Task: estimate the DFT (r2SCAN) result for orthorhombic Ca-Ni-Zn compound Ca2Ni5Zn5 [Cmmm].
Answer: crystallographic density D_x 6.49 g/cm^3, ΔE vs. competing phases 8 meV per atom, E_coh 3.16 eV/atom and Fermi-level density of states 0.45 per eV per atom

Task: estimate the DD-r²SCANH with spin-orbit coupling result for BaHgO2 [C2/m].
Answer: E_g^dir − E_g (DD-r2SCANH) 0.20 eV

Q: What does DFT (r2SCAN) give for LaMgCo2Ni2 [Imm2]?
A: The crystallographic density D_x is 7.27 g/cm^3, the ΔE vs. competing phases is 91 meV per atom, the E_coh is 4.14 eV/atom and the Fermi-level density of states is 0.32 per eV per atom.

Task: estimate the r²SCAN+rVV10 result for orthorhombic FOV [Pna21].
Answer: average volume per atom 11 A^3/atom

Q: What does optB86b-vdW give for AgAuCl2F2 [P21/c]?
A: The average volume per atom is 20 A^3/atom.

Q: What does DFT (r2SCAN) give for rhombohedral COV2 [R-3m] (without spin polarization)?
A: The shear modulus of elasticity is 124 GPa and the E-modulus is 323 GPa.

When BeThN2 (hexagonal) is measured, the density is 9.464 g/cm³ (X-ray density).
Q: What does DFT (PBE) give for tetragonal BeThN2 (beryllium thorium nitride) [I-42d] (without spin polarization)?
A: The crystallographic density D_x is 9.25 g/cm^3 and the E_coh is 6.08 eV/atom.

Q: What does DFT (r2SCAN) give for Nb2SnB [P63/mmc]?
A: The ΔH_f is -0.5 eV/atom.